First-principles data

VN [No. 139] was studied in r2SCANh, where its net magnetic moment μ equals 0.00 Bohr magnetons per atom.
InAlO₃ [No. 194] was studied in HSE06 hybrid DFT, where its smallest vertical energy difference, up to 5 eV, between the electron band and the next band near the conduction band edge in HSE06 equals 1.47 eV.
A (100)-oriented surface of W₃Re [No. 223] was studied in r2SCAN meta-GGA, where its workfunction equals 4.68 eV.
Within an optimally tuned hybrid with spin-orbit coupling, Mg₂CdZn₂Te₅ [No. 5] is found to have a theoretical E_gap of 2.85 eV.
A (010)-oriented surface of Th₅As₄Se [No. 71] was studied in r2SCAN+rVV10, where its surface formation energy equals 1.03 J m-2.
LaIrIn₂ [No. 63] was studied in r2SCAN meta-GGA, where its formation energy from the elements equals -0.70 eV atom⁻¹.
La4OsSi5O18 [P1] (no spin) was studied in r2SCAN meta-GGA, where its volume per atom equals 14.8 Å3/atom.
A (110)-oriented surface of Ti₅Se₄ [No. 87] was studied in r2SCAN meta-GGA (remark: on (110), next to Ti), where its E_a(H₂O* dissociation, r2SCAN) equals 1.14 eV, its energy barrier for dissociating gaseous H₂O on the surface (r²SCAN) equals 0.38 eV, its r2SCAN final-state (FS) energy of H₂O split into neighbouring adsorbates equals -1.03 eV and its r2SCAN transition-state energy for H₂O dissociation equals 0.376 eV.
Within HSE06 hybrid DFT, HgH10C6O2 [P21/c] is found to have a theoretical minimum direct band gap of 4.32 eV and a theoretical fundamental gap including spin–orbit effects of 4.31 eV.
Within derived from HSE06, and from the study of doping limits (r2SCAN+rVV10, against HSE06's band edges), HfSnS₃ [No. 62] is found to have an energy difference between the n-type and p-type doping limits of 1.65 eV.
PtGa₂₄B₇N₃₂ [No. 1] was studied in r2SCAN meta-GGA, where its theoretical E_gap equals 0.92 eV.
A (102)-oriented surface of AgCd₂AlTe₄ [No. 121] was studied in r2SCAN+rVV10, where its ionization potential equals 5.46 eV.